First-principles data

[DFT (LDA)] MgCd2ZnTe2S2 (P1, No. 1) (remark: doubtful: it includes the strain energy of another functional's geometry): mixing energy relative to MgCd2ZnTe4 and MgCd2ZnS4 in the I-4 structure = 24.60 meV atom⁻¹